Simulation summary

| Formula | Symmetry | System | Theory | Remark | Surface energy per unit area [J/m²] |
|---|---|---|---|---|---|
| Ti4C2PSe | P-6m2, hexagonal | (11-20) surface, 6.4 Å slab | HSE06 hybrid DFT | doubtful: it includes the strain energy of another functional's geometry | 2.2 |
| AlPrH6 | R-3m, rhombohedral | (11-20) surface, 6.3 Å slab | MACE-MPA-0 (machine-learned potential) | - | 0.4 |
| NbSrNO2 | I4cm, tetragonal | (100) surface, 8.3 Å slab | DFT (PBEsol) | - | 1.2 |
| Cd2CaCs2S4 | C2/m, monoclinic | (010) surface, 4.2 Å slab | r²SCAN+D3(BJ) | - | 0.6 |
| double perovskite MnCoLa2O6 | P21/c, monoclinic | (010) surface, 5.4 Å slab | HSE06 hybrid DFT | - | 1.1 |
| Ru4Ni3 | C2/m | (001) surface, 15.2 Å film | PET-OMat-S (machine-learned potential) | - | 2.5 |
| L12 InAg3 | - | (311) surface, 3.7 Å slab | DFT (PBEsol) | - | 1.0 |
| SnGa2AuSr | Imm2, orthorhombic | (100) surface, 6.5 Å slab | DFT (PBEsol) | - | 0.8 |